Computed values

Ag2Cu3Pt (space group P-3m1) was studied in hybrid DFT (HSE06), where its compression modulus equals 128 GPa.